First-principles data

Crystal & Symmetry & Case & Theory & Remark & Result \\
\hline
C15 LaRh2 & Fd-3m & (331) surface & DFT-r2SCAN & - & electron work function 3.24 eV \\
orthorhombic AlGdY & Pnma & - & DFT-r2SCAN & - & bulk modulus B$_0$ 54 GPa \\
T2-Al$_2$C$_2$Mg & - & - & DFT-HSE06 & - & theoretical E$_g$^dir 3.84 eV \\
V4SiTe4Se4 & F-43m & - & DFT-r2SCAN & - & formation energy from the elements -0.68 eV/atom \\
orthorhombic AlHo$_4$Se$_2$ & Cmcm & - & r2SCAN+rVV10 & 4f moments left out & net spin moment 0.00 μ_B/atom \\
Cr3Si & Pm-3n & (321) surface, no spin & DFT-PBEsol & - & surface energy σ 3.52 J m-2 \\
NaSrTeF & P4/nmm & - & AFQMC on cohesion (against r2SCAN+rVV10) & - & cohesive energy correction ΔE$_{coh}$ from AFQMC -0.17 eV/atom \\
CaCu5-type Ni$_5$Th & - & (11$\bar{2}$0) facet & DFT-r2SCAN & - & surface energy σ 2.17 J m-2 \\